DFT results

RhPd$_2$Te$_6$ [P-31m]; r2SCAN+rVV10; nearest-neighbour bond length d(Rh–Te) 2.65 Å; nearest-neighbour bond length d(Pd–Te) 2.71 Å
YCeBr$_3$ [C2/m]; r2SCAN+rVV10; nearest-neighbour bond length d(Y–Br) 2.91 Å; nearest-neighbour bond length d(Ce–Br) 2.94 Å
C$_{17}$H$_{18}$OS$_2$ [Iba2]; r2SCAN+rVV10; nearest-neighbour bond length d(C–H) 1.08 Å; nearest-neighbour bond length d(C–O) 1.22 Å; C–C nearest-neighbor distance 1.39 Å; nearest-neighbour bond length d(C–S) 1.78 Å
Cu$_2$Br$_{13}$ [P-1]; r2SCAN+rVV10; nearest-neighbour bond length d(Cu–Br) 2.35 Å; Br–Br nearest-neighbor distance 2.43 Å
TiIn [Pmma]; r²SCAN; Ti–Ti nearest-neighbor distance 2.87 Å; nearest-neighbour bond length d(Ti–In) 2.95 Å
Bi$_3$GaBa$_3$ [Cmce]; r2SCAN+rVV10; nearest-neighbour bond length d(Ga–Bi) 2.81 Å; nearest-neighbour bond length d(Ba–Ga) 3.38 Å
C$_{14}$H$_{10}$Cl$_2$O$_2$ [P-1]; r2SCAN+rVV10; nearest-neighbour bond length d(H–O) 0.98 Å; nearest-neighbour bond length d(C–H) 1.08 Å; C–C nearest-neighbor distance 1.39 Å; nearest-neighbour bond length d(C–Cl) 1.74 Å
Cr2Ti4O11 [P-1]; r2SCAN+U; nearest-neighbour bond length d(Ti–O) 1.87 Å; nearest-neighbour bond length d(Cr–O) 1.93 Å
InBi$_2$Se$_4$Cl [C2/m]; r2SCAN+rVV10; nearest-neighbour bond length d(In–Se) 2.69 Å; nearest-neighbour bond length d(Bi–Se) 2.81 Å; nearest-neighbour bond length d(Bi–Cl) 3.20 Å
AgMg$_5$Sc$_4$ [P4/mmm]; r²SCAN; nearest-neighbour bond length d(Mg–Ag) 2.90 Å; nearest-neighbour bond length d(Sc–Mg) 3.08 Å
C5H12F5N2P [Cc]; r2SCAN+rVV10; nearest-neighbour bond length d(C–H) 1.08 Å; nearest-neighbour bond length d(C–N) 1.33 Å; nearest-neighbour bond length d(P–F) 1.62 Å
K2Sc2ZrSe6 [C2/m]; r2SCAN+rVV10; nearest-neighbour bond length d(Zr–Se) 2.70 Å; nearest-neighbour bond length d(Sc–Se) 2.71 Å; nearest-neighbour bond length d(K–Se) 3.24 Å